{"compound": "Ga–O bond cleavage in Ga(OH)F(H2O)-OGa(OH)2(H2O) (a cluster model of Ga2O3) by H2O2 in aqueous solution with the reagent's O–O bond left intact", "system": "3 further explicit waters, etchant at 1 mol/L, a path on which the metal first binds the new group", "method": "r2SCAN-D4/SMD//B3LYP-D4", "remark": "this method missed its lab check; the metal has fewer neighbors than in many solids, so may react far more easily than its film; the metal may hold too few waters; ωB97M-V's barriers on metals are below measured ones; forms with a further bridge, which can be much lower, were left out", "Gibbs free energy of activation ΔG‡ at 25 °C for the greatest climb from the reactants or any previously reached minimum [kJ/mol]": 43.3, "log10(k_Eyring/s⁻¹) per bond at 25 °C with 1 mol/L etchant": 5.2}
{"compound": "F⁻-induced Si–Ge bond scission in the SiGe model cluster SiH2F-GeH3 in water", "system": "3 further explicit waters, etchant at 1 mol/L, associative path", "method": "DLPNO-CCSD(T)/CBS//B3LYP-D4 plus ωB97M-V/SMD solvation", "remark": "this method missed its lab check; ωB97M-V's barriers for Ge and SiGe are far above those from measured etch rates", "Gibbs free energy of activation ΔG‡ at 25 °C for the greatest climb from the reactants or any previously reached minimum [kJ/mol]": 53.0, "log10(k_Eyring/s⁻¹) per bond at 25 °C with 1 mol/L etchant": 3.5}
{"compound": "the aqueous cleavage of the Si-Ge bond of Si(GeH3)(OH)2-GeH3 (a cluster model of SiGe) by HO2⁻ (keeping its O-O bond)", "system": "3 further explicit waters, etchant at 1 mol/L, associative path", "method": "ωB97M-V/C-PCM//B3LYP-D4", "remark": "this method missed its lab check; ωB97M-V's barriers for Ge and SiGe are far above those from measured etch rates", "Gibbs free energy of activation ΔG‡ at 25 °C for the greatest climb from the reactants or any previously reached minimum [kJ/mol]": 32.0, "log10(k_Eyring/s⁻¹) per bond at 25 °C with 1 mol/L etchant": 7.2}
{"compound": "aqueous cleavage of the Ti-N bond of Ti(OOH)(OH)2-NHTi(OH)3 (a cluster model of titanium nitride in peroxide) by OH⁻", "system": "3 further explicit waters, etchant at 1 mol/L, hydrolysis", "method": "r2SCAN-D4/SMD//B3LYP-D4", "remark": "this method missed its lab check; the metal has fewer neighbors than in many solids, so may react far more easily than its film; the metal may hold too few waters; ωB97M-V's barriers on metals are below measured ones; forms with a further bridge, which can be much lower, were left out", "Gibbs free energy of activation ΔG‡ at 25 °C for the greatest climb from the reactants or any previously reached minimum [kJ/mol]": 2.5, "log10(k_Eyring/s⁻¹) per bond at 25 °C with 1 mol/L etchant": 12.3}
{"compound": "hydrolysis of the Ge–Si bond in the SiGe cluster model GeH(OH)2-SiH3 by H2O in aqueous solution", "system": "3 further explicit waters, in pure water, direct path with no adduct", "method": "ωB97M-V/SMD//B3LYP-D4", "remark": "this method missed its lab check; ωB97M-V's barriers for Ge and SiGe are far above those from measured etch rates", "Gibbs free energy of activation ΔG‡ at 25 °C for the greatest climb from the reactants or any previously reached minimum [kJ/mol]": 165.2, "log₁₀(k_TST/s⁻¹) per bond (pure H₂O, 25 °C)": -16.1}
{"compound": "aqueous cleavage of the Al-O bond of Al(OH)2(H2O)-OSi(OH)3 (a cluster model of a silicate of Al) by NH2OH (by its O)", "system": "3 further explicit waters, etchant at 1 mol/L, a path on which the metal first binds the new group", "method": "PBE0-D3(BJ)/SMD//B3LYP-D4", "remark": "this method missed its lab check; the metal has fewer neighbors than in many solids, so may react far more easily than its film; the metal may hold too few waters; ωB97M-V's barriers on metals are below measured ones; forms with a further bridge, which can be much lower, were left out", "Gibbs free energy of activation ΔG‡ at 25 °C for the greatest climb from the reactants or any previously reached minimum [kJ/mol]": 57.8, "log10(k_Eyring/s⁻¹) per bond at 25 °C with 1 mol/L etchant": 2.7}
{"compound": "the aqueous cleavage of the Ge-Si bond of GeH(SiH3)(OH)-SiH3 (a cluster model of SiGe) by F⁻", "system": "3 further explicit waters, etchant at 1 mol/L, direct path with no adduct", "method": "PBE0-D3(BJ)/SMD//B3LYP-D4", "remark": "this method missed its lab check; ωB97M-V's barriers for Ge and SiGe are far above those from measured etch rates", "Gibbs free energy of activation ΔG‡ at 25 °C for the greatest climb from the reactants or any previously reached minimum [kJ/mol]": 139.0, "log10(k_Eyring/s⁻¹) per bond at 25 °C with 1 mol/L etchant": -11.6}
{"compound": "aqueous-phase reaction SiH2(OH)-Si(SiH3)(GeH3)2 + HF2⁻ (Si–Si cleavage, SiGe cluster model)", "system": "3 further explicit waters, etchant at 1 mol/L, associative path", "method": "LC-ωPBE-D3(BJ)/SMD//B3LYP-D4", "remark": "this method missed its lab check", "Gibbs free energy of activation ΔG‡ at 25 °C for the greatest climb from the reactants or any previously reached minimum [kJ/mol]": 57.7, "log10(k_Eyring/s⁻¹) per bond at 25 °C with 1 mol/L etchant": 2.7}
{"compound": "aqueous cleavage of the Sn-O bond of Sn(CH3)(OH)2-OSn(OH)2CH3 (a cluster model of a tin-oxo resist) by acetic acid", "system": "3 further explicit waters, etchant at 1 mol/L, a path on which the metal first binds the new group", "method": "LC-ωPBE-D3(BJ)/SMD//B3LYP-D4", "remark": "this method missed its lab check; rough, as its top isn't a saddle; the metal has fewer neighbors than in many solids, so may react far more easily than its film; the metal may hold too few waters; ωB97M-V's barriers on metals are below measured ones; forms with a further bridge, which can be much lower, were left out", "Gibbs free energy of activation ΔG‡ at 25 °C for the greatest climb from the reactants or any previously reached minimum [kJ/mol]": 21.5, "log10(k_Eyring/s⁻¹) per bond at 25 °C with 1 mol/L etchant": 9.0}
{"compound": "the aqueous cleavage of the Si-H bond of Si(GeH3)(OH)2-H (a cluster model of SiGe) by OH⁻", "system": "3 further explicit waters, etchant at 1 mol/L, an alternative to the lowest path found, associative path", "method": "ωB97M-V/SMD//B3LYP-D4", "remark": "this method missed its lab check", "Gibbs free energy of activation ΔG‡ at 25 °C for the greatest climb from the reactants or any previously reached minimum [kJ/mol]": 48.3}
{"compound": "Si-O bond cleavage in Si(OH)3-OH by HF in aqueous solution", "system": "no further explicit waters, etchant at 1 mol/L, an alternative to the lowest path found, associative path", "method": "PBE0-D3(BJ)/SMD//B3LYP-D4", "remark": "this method missed its lab check", "Gibbs free energy of activation ΔG‡ at 25 °C for the greatest climb from the reactants or any previously reached minimum [kJ/mol]": 97.3}
{"compound": "aqueous cleavage of the Si-O bond of SiF2-O in the ring SiF2O(SiH2O)2 (a cluster model of strained SiO2) by HF with H3O⁺", "system": "3 further explicit waters, etchant at 1 mol/L, its parts already together, associative path", "method": "ωB97M-V/SMD//B3LYP-D4", "remark": "this method missed its lab check", "Gibbs free energy of activation ΔG‡ at 25 °C for the greatest climb from the reactants or any previously reached minimum [kJ/mol]": 58.4, "log10(k_Eyring/s⁻¹) per bond at 25 °C with 1 mol/L pre-associated etchant": 2.6}
{"compound": "aqueous cleavage of the Si-O bond of Si(OH)2-O in the ring Si(OH)2O(Si(OH)2O) (a cluster model of strained SiO2) by water (helped by H3PO4)", "system": "3 further explicit waters, etchant at 1 mol/L, associative path", "method": "PBE0-D3(BJ)/SMD//B3LYP-D4", "remark": "this method missed its lab check", "Gibbs free energy of activation ΔG‡ at 25 °C for the greatest climb from the reactants or any previously reached minimum [kJ/mol]": 23.9, "log10(k_Eyring/s⁻¹) per bond at 25 °C with 1 mol/L etchant": 8.6}
{"compound": "HF2⁻-mediated Sc–O bond scission in the Sc2O3 model cluster Sc(OH)2(H2O)-OSc(OH)2(H2O) in water", "system": "3 further explicit waters, etchant at 1 mol/L, a path on which the metal first binds the new group", "method": "ωB97M-V/C-PCM//B3LYP-D4", "remark": "this method missed its lab check; the metal has fewer neighbors than in many solids, so may react far more easily than its film; the metal may hold too few waters; ωB97M-V's barriers on metals are below measured ones; forms with a further bridge, which can be much lower, were left out", "Gibbs free energy of activation ΔG‡ at 25 °C for the greatest climb from the reactants or any previously reached minimum [kJ/mol]": 66.2, "log10(k_Eyring/s⁻¹) per bond at 25 °C with 1 mol/L etchant": 1.2}
{"compound": "the aqueous oxidation of the Ge-Ge bond of GeH3-GeH3 (a cluster model of germanium) by peracetic acid", "system": "3 further explicit waters, etchant at 1 mol/L, one-step oxidation", "method": "ωB97M-V/C-PCM//B3LYP-D4", "remark": "this method missed its lab check; B3LYP-D4 and ωB97M-V disagree, so the saddle may be misplaced; probably too high, as this functional overestimates saddles with a long O-O bond; ωB97M-V's barriers for Ge and SiGe are far above those from measured etch rates", "Gibbs free energy of activation ΔG‡ at 25 °C for the greatest climb from the reactants or any previously reached minimum [kJ/mol]": 163.2, "log10(k_Eyring/s⁻¹) per bond at 25 °C with 1 mol/L etchant": -15.8}
{"compound": "HF2⁻-mediated Ga–As bond scission in the GaAs model cluster Ga(OH)2(H2O)-AsH2 in water", "system": "3 further explicit waters, etchant at 1 mol/L, a path on which the metal first binds the new group", "method": "LC-ωPBE-D3(BJ)/SMD//B3LYP-D4", "remark": "this method missed its lab check; the metal has fewer neighbors than in many solids, so may react far more easily than its film; the metal may hold too few waters; ωB97M-V's barriers on metals are below measured ones", "maximum Gibbs energy rise from the reactants or any on- or off-path minimum to a later transition state at 25 °C [kJ/mol]": 65.0, "log10(k_Eyring/s⁻¹) per bond at 25 °C with 1 mol/L etchant": 1.4}